Computed values

We ran HSE06 on r2SCAN geometries on cubic SrTiO3 (Pm-3m) with Ge on 12.5% of the Ti sites (2.1×10²¹ cm⁻³) (periodic array of neutral dopants, at the undoped r2SCAN lattice, no spin-orbit coupling) (remark: not checked against measurements) and found that its conduction-band velocity normalised to the undoped value, after correction for supercell folding, at the energy to which one electron per dopant would fill the band is 0.96, its spectral weight of the unfolded conduction band at the level corresponding to one electron per dopant is 88 %, its Ge character of the conduction band at the Fermi level corresponding to one electron per dopant is 0.2 % and its pre-doping CB weight on the replaced atom at E_F for 1 e⁻ per dopant is 12 %.

When rutile GeO2 (P42/mnm) doped with F on 1.04% of the O sites (7.5×10²⁰ cm⁻³) (neutral dopants in a periodic supercell, undoped r2SCAN lattice parameters, without SOC) is calculated with TASK on r2SCAN geometries (remark: not checked against measurements), the doped-to-undoped band velocity ratio at the Fermi surface, corrected for supercell band folding is 1, the unfolded spectral weight at the Fermi level is 98 %, the relative F weight in the band's Fermi-surface states is 0.4 % and the wavefunction weight of the undoped band on the replaced atom at k_F is 0.4 %.

When InAs (F-43m) with N replacing 3.12% of the As atoms (5.6×10²⁰ cm⁻³) (periodically repeated neutral impurity, at the pure host's r2SCAN+rVV10 lattice constants, SOC not included) is calculated with TASK on r2SCAN geometries (remark: not checked against measurements), the conduction-band velocity normalised to the undoped value, after correction for supercell folding, at the energy to which one electron per dopant would fill the band is 0.94, the spectral weight of the unfolded conduction band at the level corresponding to one electron per dopant is 73 %, the N character of the conduction band at the Fermi level corresponding to one electron per dopant is 2.3 % and the pre-doping CB weight on the replaced atom at E_F for 1 e⁻ per dopant is 1.3 %.

When AlP (F-43m) with a substitutional carbon concentration of 1.5×10²¹ cm⁻³ (6.25% of the aluminum sublattice) (neutral dopants in a periodic supercell, undoped r2SCAN lattice parameters, without SOC) is calculated with HSE06 on r2SCAN geometries (remark: not checked against measurements), the conduction-band velocity normalised to the undoped value, after correction for supercell folding, at the energy to which one electron per dopant would fill the band is 0.83, the spectral weight of the unfolded conduction band at the level corresponding to one electron per dopant is 63 %, the C character of the conduction band at the Fermi level corresponding to one electron per dopant is 12 % and the pre-doping CB weight on the replaced atom at E_F for 1 e⁻ per dopant is 3.6 %.

We ran r²SCAN on cubic SrTiO3 (Pm-3m) with a 6.25% Hf fraction on the Ti sublattice (1.0×10²¹ cm⁻³) (neutral dopants in a periodic supercell, undoped r2SCAN lattice parameters, without SOC) (remark: not checked against measurements; forms that distort the whole host were lower) and found that its conduction-band velocity normalised to the undoped value, after correction for supercell folding, at the energy to which one electron per dopant would fill the band is 1, its spectral weight of the unfolded conduction band at the level corresponding to one electron per dopant is 80 %, its Hf character of the conduction band at the Fermi level corresponding to one electron per dopant is 1.2 % and its pre-doping CB weight on the replaced atom at E_F for 1 e⁻ per dopant is 6.1 %.

When InP (F-43m) with Hg on 6.25% of the In sites (1.2×10²¹ cm⁻³) (periodic array of neutral dopants, at the undoped r2SCAN+rVV10 lattice, no spin-orbit coupling) is calculated with TASK on r2SCAN geometries (remark: not checked against measurements), the doped-to-undoped band velocity ratio at the Fermi surface, corrected for supercell band folding is 1.01, the unfolded spectral weight at the Fermi level is 76 %, the relative Hg weight in the band's Fermi-surface states is 8.0 % and the wavefunction weight of the undoped band on the replaced atom at k_F is 1.6 %.

When α-Ga2O3 (R-3c) with Ce on 3.12% of the Ga sites (1.3×10²¹ cm⁻³) (periodic array of neutral dopants, at the undoped r2SCAN lattice, no spin-orbit coupling) is calculated with HSE06 on r2SCAN geometries (remark: not checked against measurements), the conduction-band velocity normalised to the undoped value, after correction for supercell folding, at the energy to which one electron per dopant would fill the band is 1, the spectral weight of the unfolded conduction band at the level corresponding to one electron per dopant is 94 %, the Ce character of the conduction band at the Fermi level corresponding to one electron per dopant is 0.5 % and the pre-doping CB weight on the replaced atom at E_F for 1 e⁻ per dopant is 1.6 %.

When the Fd-3m germanium host with beryllium impurities at 3.12% occupancy of the Ge site (1.4×10²¹ cm⁻³) (neutral dopants on a regular lattice, r2SCAN cell of the dopant-free crystal, SOC off, L valley used for the CBM) is calculated with r²SCAN (remark: not checked against measurements), the doped-to-undoped band velocity ratio at the Fermi surface, corrected for supercell band folding is 0.99, the unfolded spectral weight at the Fermi level is 88 %, the relative Be weight in the band's Fermi-surface states is 2.7 % and the wavefunction weight of the undoped band on the replaced atom at k_F is 3.1 %.

We ran HSE06 on r2SCAN geometries on crystalline InAlP2 (P-4m2) with 6.8×10²⁰ cm⁻³ of Zn impurities at 6.25% In-site occupancy (ordered alloy, periodic dopants in charge state q = 0, undoped lattice parameters from r2SCAN, w/o SOC) (remark: not checked against measurements) and found that its doped-to-undoped band velocity ratio at the Fermi surface, corrected for supercell band folding is 1.02, its unfolded spectral weight at the Fermi level is 96 %, its relative Zn weight in the band's Fermi-surface states is 2.3 % and its wavefunction weight of the undoped band on the replaced atom at k_F is 1.1 %.

When crystalline InAlP2 (P-4m2) with 3.4×10²⁰ cm⁻³ of Ge impurities at 3.12% In-site occupancy (ordered alloy, periodic dopants in charge state q = 0, undoped lattice parameters from r2SCAN, w/o SOC) is calculated with LAK on r2SCAN geometries (remark: not checked against measurements), the conduction-band velocity normalised to the undoped value, after correction for supercell folding, at the energy to which one electron per dopant would fill the band is 0.99, the spectral weight of the unfolded conduction band at the level corresponding to one electron per dopant is 86 %, the Ge character of the conduction band at the Fermi level corresponding to one electron per dopant is 5.0 % and the pre-doping CB weight on the replaced atom at E_F for 1 e⁻ per dopant is 1.3 %.

When GaAs (F-43m) with B replacing 1.56% of the Ga atoms (3.4×10²⁰ cm⁻³) (neutral dopants in a periodic supercell, undoped r2SCAN lattice parameters, without SOC) is calculated with LAK on r2SCAN geometries (remark: not checked against measurements), the conduction-band velocity normalised to the undoped value, after correction for supercell folding, at the energy to which one electron per dopant would fill the band is 0.98, the spectral weight of the unfolded conduction band at the level corresponding to one electron per dopant is 97 %, the B character of the conduction band at the Fermi level corresponding to one electron per dopant is 3.6 % and the pre-doping CB weight on the replaced atom at E_F for 1 e⁻ per dopant is 0.9 %.

We ran LAK on r2SCAN geometries on AlP (F-43m) with Cd replacing 3.12% of the Al atoms (7.6×10²⁰ cm⁻³) (neutral dopants in a periodic supercell, undoped r2SCAN lattice parameters, without SOC) (remark: not checked against measurements; its carriers are neither clearly free nor bound) and found that its band velocity ratio to the undoped crystal, valence band, unfolded from the dopant superlattice, at the one-hole-per-dopant level is 0.93, its spectral weight kept by the valence band after unfolding, at the nominal E_F for one hole per dopant is 57 %, its valence-band weight on Cd at the depth one hole per dopant would empty the band to is 8.5 % and its valence-band character on the replaced host atom in the undoped crystal at the one-hole-per-dopant Fermi level is 0.5 %.

When GaP (F-43m) with a substitutional silicon concentration of 1.5×10²¹ cm⁻³ (6.25% of the gallium sublattice) (neutral dopants in a periodic supercell, undoped r2SCAN lattice parameters, without SOC) is calculated with HSE06 on r2SCAN geometries (remark: not checked against measurements), the doped-to-undoped band velocity ratio at the Fermi surface, corrected for supercell band folding is 1, the unfolded spectral weight at the Fermi level is 89 %, the relative Si weight in the band's Fermi-surface states is 6.8 % and the wavefunction weight of the undoped band on the replaced atom at k_F is 3.8 %.

We ran r²SCAN on AlAs (F-43m) with C replacing 3.12% of the As atoms (6.8×10²⁰ cm⁻³) (neutral dopants in a periodic supercell, undoped r2SCAN lattice parameters, without SOC) (remark: not checked against measurements) and found that its doped-to-undoped band velocity ratio at the Fermi surface, corrected for supercell band folding is 0.98, its unfolded spectral weight at the Fermi level is 93 %, its relative C weight in the band's Fermi-surface states is 1.1 % and its wavefunction weight of the undoped band on the replaced atom at k_F is 2.6 %.

We ran TASK on r2SCAN geometries on the P63mc phase of GaN incorporating 2.7×10²¹ Bi atoms per cm³ in place of 6.25% of its N atoms (neutral dopants in a periodic supercell, undoped r2SCAN lattice parameters, without SOC) (remark: not checked against measurements) and found that its conduction-band velocity normalised to the undoped value, after correction for supercell folding, at the energy to which one electron per dopant would fill the band is 0.93, its spectral weight of the unfolded conduction band at the level corresponding to one electron per dopant is 50 %, its Bi character of the conduction band at the Fermi level corresponding to one electron per dopant is 0.4 % and its pre-doping CB weight on the replaced atom at E_F for 1 e⁻ per dopant is 4.0 %.

We ran HSE06 on r2SCAN geometries on Zr-doped rutile GeO2 (P42/mnm) with 6.25% of the Ge sites substituted (2.2×10²¹ cm⁻³) (neutral dopants in a periodic supercell, undoped r2SCAN lattice parameters, without SOC) (remark: not checked against measurements) and found that its conduction-band velocity normalised to the undoped value, after correction for supercell folding, at the energy to which one electron per dopant would fill the band is 0.90, its spectral weight of the unfolded conduction band at the level corresponding to one electron per dopant is 78 %, its Zr character of the conduction band at the Fermi level corresponding to one electron per dopant is 6.9 % and its pre-doping CB weight on the replaced atom at E_F for 1 e⁻ per dopant is 3.4 %.

When GaAs (F-43m) with a substitutional tin concentration of 1.4×10²¹ cm⁻³ (6.25% of the arsenic sublattice) (neutral dopants in a periodic supercell, undoped r2SCAN lattice parameters, without SOC) is calculated with HSE06 on r2SCAN geometries (remark: not checked against measurements; the mass is rough, as the band is strongly mixed), the doped-to-undoped band velocity ratio at the Fermi surface, corrected for supercell band folding is 1.04.

We ran r²SCAN on ZnTe (F-43m) with Na on 1.56% of the Zn sites (2.8×10²⁰ cm⁻³) (periodic array of neutral dopants, at the undoped r2SCAN+rVV10 lattice, no spin-orbit coupling) (remark: not checked against measurements) and found that its doped-to-undoped band velocity ratio at the Fermi surface, corrected for supercell band folding is 0.90, its unfolded spectral weight at the Fermi level is 87 %, its relative Na weight in the band's Fermi-surface states is 0.2 % and its wavefunction weight of the undoped band on the replaced atom at k_F is 0.3 %.

When InP (F-43m) with a substitutional yttrium concentration of 1.2×10²¹ cm⁻³ (6.25% of the indium sublattice) (periodically repeated neutral impurity, at the pure host's r2SCAN+rVV10 lattice constants, SOC not included) is calculated with LAK on r2SCAN geometries (remark: not checked against measurements), the conduction-band velocity normalised to the undoped value, after correction for supercell folding, at the energy to which one electron per dopant would fill the band is 0.96, the spectral weight of the unfolded conduction band at the level corresponding to one electron per dopant is 69 %, the Y character of the conduction band at the Fermi level corresponding to one electron per dopant is 7.9 % and the pre-doping CB weight on the replaced atom at E_F for 1 e⁻ per dopant is 3.6 %.

We ran LAK on r2SCAN geometries on chlorine-doped TiO2 in the anatase (I41/amd) structure (Cl on 1.56% of O sites, 9.1×10²⁰ Cl atoms per cm³) (periodic array of neutral dopants, undoped r2SCAN lattice, site symmetry m, no SOC) (remark: not checked against measurements; another form is close in energy, and other methods may prefer it) and found that its doped-to-undoped band velocity ratio at the Fermi surface, corrected for supercell band folding is 0.93, its unfolded spectral weight at the Fermi level is 92 %, its relative Cl weight in the band's Fermi-surface states is 0.1 % and its wavefunction weight of the undoped band on the replaced atom at k_F is 0.0 %.

We ran HSE06 on r2SCAN geometries on wurtzite CdS, space group P6₃mc (No. 186), doped with Br at 2.78% of the S sites (5.5×10^20 cm^-3) (periodically repeated neutral impurity, at the pure host's r2SCAN+rVV10 lattice constants, SOC not included) (remark: not checked against measurements) and found that its doped-to-undoped band velocity ratio at the Fermi surface, corrected for supercell band folding is 1.01, its unfolded spectral weight at the Fermi level is 99 %, its relative Br weight in the band's Fermi-surface states is 1.2 % and its wavefunction weight of the undoped band on the replaced atom at k_F is 1.5 %.

When hexagonal WSe2 (2H, P63/mmc) with 6.25% Br occupancy of the Se site (2.0×10²¹ Br atoms/cm³) (layered bulk, neutral dopants in a periodic supercell, undoped r2SCAN+rVV10 lattice parameters, without SOC) is calculated with HSE06 on r2SCAN+rVV10 geometries (remark: not checked against measurements; the band is ill-defined at some k-points; the mass is rough, as the band is strongly mixed), the doped-to-undoped band velocity ratio at the Fermi surface, corrected for supercell band folding is 0.85.